First-principles data

abstraction reaction IrH(PF3)4 + NH2 → Ir(PF3)4 + NH3 in the gas phase | ωB97M-V//ωB97X-D3(BJ) | Eckart tunneling factor at the highest transition state (100 °C): 1 | Eckart tunneling factor at the highest transition state (200 °C): 1 | Eckart tunneling factor at the highest transition state (300 °C): 1 | Eckart tunneling factor at the highest transition state (400 °C): 1
gas-phase ligand-exchange reaction RuOF4 + AlH(CH3)2 → RuH(O)F3 + Al(CH3)2F | ωB97M-V//ωB97X-D3(BJ) | Eckart tunneling factor at the highest transition state (100 °C): 1 | Eckart tunneling factor at the highest transition state (200 °C): 1 | Eckart tunneling factor at the highest transition state (300 °C): 1 | Eckart tunneling factor at the highest transition state (400 °C): 1
reaction of In(CH3)3 with PH3 to form In(CH3)2(PH2) and CH4 in the gas phase | ωB97M-V//ωB97X-D3(BJ) | Eckart tunneling factor at the highest transition state (100 °C): 5.8 | Eckart tunneling factor at the highest transition state (200 °C): 2.6 | Eckart tunneling factor at the highest transition state (300 °C): 1.9 | Eckart tunneling factor at the highest transition state (400 °C): 1.5
Sn(N(CH3)2)4 + CH3 → Sn(CH3NCH2)(N(CH3)2)3 + CH4 (gas-phase abstraction) | ωB97M-V//ωB97X-D3(BJ) | Eckart tunneling factor at the highest transition state (100 °C): 4.2 | Eckart tunneling factor at the highest transition state (200 °C): 2.4 | Eckart tunneling factor at the highest transition state (300 °C): 1.8 | Eckart tunneling factor at the highest transition state (400 °C): 1.5
the gas-phase ligand exchange Cu(dmap)2 + Zn(C2H5)2 → Cu(C2H5)(dmap) + Zn(C2H5)(dmap), dmap: 1-dimethylamino-2-propoxide | ωB97M-V//ωB97X-D3(BJ) | Eckart tunneling factor at the highest transition state (100 °C): 1 | Eckart tunneling factor at the highest transition state (200 °C): 1 | Eckart tunneling factor at the highest transition state (300 °C): 1 | Eckart tunneling factor at the highest transition state (400 °C): 1
reaction of WCl5I with HI to form WCl4I2 and HCl in the gas phase | ωB97M-V//ωB97X-D3(BJ) | Eckart tunneling factor at the highest transition state (100 °C): 1.4 | Eckart tunneling factor at the highest transition state (200 °C): 1.2 | Eckart tunneling factor at the highest transition state (300 °C): 1.1 | Eckart tunneling factor at the highest transition state (400 °C): 1.1